Task: estimate the PBEsol result for Hf6CN5 in C2/m.
Answer: energy of formation -1.9 eV per atom